formula  system  theory  instantaneous restoring force experienced by Ge at time 92.29 fs [eV/Å]  instantaneous restoring force experienced by Ge at time 112.6 fs [eV/Å]  instantaneous restoring force experienced by Ge at time 136.05 fs [eV/Å]  instantaneous restoring force experienced by Ge at time 167.85 fs [eV/Å]  instantaneous restoring force experienced by Ge at time 199.64 fs [eV/Å]
adsorbate-free Si$_{0.5}$Ge$_{0.5}$(100) with p(2×2) dimer buckling  recoil ejection of Ge from the surface, Ge kicked along the outward surface normal with 9.73 eV, bonded by 3 Ge-Ge and 1 Ge-Si bonds, 1.50 Å beneath the topmost atom, 1.22 nm² supercell, T = 0 K, single trajectory  r2SCAN molecular dynamics  1.81  1.49  1.07  0.51  0.19